DFT results

crystal, symmetry, case, theory, surface energy [J/m²]
BaYAgSe3(001) surface, "Cmcm, no. 63", -, r2SCAN, 0.57
Cu2MoBr6, C2/m, (11-1) surface, r2SCAN+rVV10, 0.22
trisodium oxybromide(100) surface, "Pm-3m, no. 221", -, r2SCAN, 0.40
MgIn2SnAs4(102) surface, "I-42m, no. 121", -, r2SCAN+rVV10, 0.74
Ba2BN2Br(10-17) surface, "R-3m, no. 166", -, r2SCAN+rVV10, 0.52
Ag5Ga, C2/m, (13-1) surface, r2SCAN+rVV10, 1.13
V3B4, Immm, (001) surface, r2SCAN, 3.80
Y2Co3Si(01-15) surface, "R-3m, no. 166", -, r2SCAN, 1.35
SrPtIn(100) surface, "Pnma, no. 62", -, r2SCAN, 0.88
KGaGe(0001) surface, "P63/mmc, no. 194", -, r2SCAN, 0.47
MnCo3Si4, R3, (3-1-21) surface, r2SCAN, 2.04
rock salt zinc monoxide(100) surface, "Fm-3m, no. 225", -, r2SCAN, 0.85